Calculated properties

| compound | symmetry | system | theory | remark | result |
|---|---|---|---|---|---|
| polar orthorhombic (Pca21) ZrO2 with Sc on 3.12% of the cation sites and H on 1.56% of the anion sites | - | stress-free, one quasi-random Zr31ScO63H cell, uniform polarization reversal with the polar and spacer layers swapping roles | r2SCAN | not checked against measurements; another path to the same state is lower | switching barrier 84.5 meV per formula unit |
| monoclinic zirconium(IV) oxide | - | gallium on the zirconium site paired with niobium on the zirconium site (GaZr–NbZr), charge +1, spin 1/2, about C1 symmetry, nucleus: Zr with 7 O at 2.04 to 2.27 Å, 2.27 Å from the atom with the most spin | DD-PBE0 on HSE06 geometries | a lower, rearranged state exists; the isotropic part is numerically unsure by about 3 MHz; the isotropic part lacks core polarization | isotropic ⁹¹Zr hyperfine coupling a 8.99 MHz |
| magnesium monoxide (MgO) | - | boron on the magnesium site paired with nitrogen on the oxygen site (BMg–NO), charge +1, spin 1/2, about Cs symmetry, nucleus: Mg with 5 O at 2.04 to 2.13 Å and 1 N at 2.25 Å, 2.25 Å from the atom with the most spin, mean of 2 alike | r2SCAN on HSE06 geometries | this charge is never the stable one | quadrupole coupling eQVzz/h of ²⁵Mg 3.74 MHz; net spin on the atom (in its Voronoi cell) 0.006 electrons |
| SiO2 on biaxially strained Si0.75Ge0.25(001) (in-plane lattice constant of Si) | - | Si dangling bond (backed by two Si and one Ge, a centre of the Pb family) with Sb in place of the Si near the interface, 0.9 Å into the Si0.75Ge0.25 from interface 1 | HSE06 | one site in one model; shallow levels aren't counted | stable charge across the gap of Si0.75Ge0.25 0.00 e |
| silicon(IV) oxide (SiO2) | P4_12_12, no. 92 | α-cristobalite structure, in shear on (011) along [100], other stresses relaxed | PBEsol | - | true shear stress (at 42% shear strain) 13.7 GPa; true shear stress (at 45.5% shear strain) 15.2 GPa; true shear stress (at 47.2% shear strain) 15.8 GPa |
| ordered Hf0.5Zr0.5O2 | Pc, no. 7 | carbon on the oxygen site paired with strontium on the hafnium site (CO–SrHf), polar orthorhombic phase, Hf and Zr in alternate (001) planes, charge 0, at a 3-fold site of O, C1 symmetry | PBEsol at r2SCAN's lattice | the structure may be metastable in r2SCAN | mean distance from C to 2 O neighbours (for the defect's C) 1.488 Å |
| germanium(II) telluride (GeTe) | R3m, no. 160 | polar rhombohedral structure, in tension along [10-11], other stresses relaxed | r2SCAN | this method missed its lab check; the functionals may not fail in the same way | ideal tensile strength (first peak of the true stress) 1.69 GPa; ratio of the ideal strength to the Young's modulus 0.057 |
| cadmium(II) telluride (CdTe) | - | fluorine on the tellurium site (FTe), in its lowest form at each charge | HSE06 | a charge isn't stable at this strain; not checked against measurements | change in formation energy at a hydrostatic volume change of +1.5% (charge -1, Fermi level at the valence band top) 115 meV; change in formation energy at +2% biaxial strain in the (001) plane in the most favourable orientation (charge -1, Fermi level at the valence band top) -48 meV |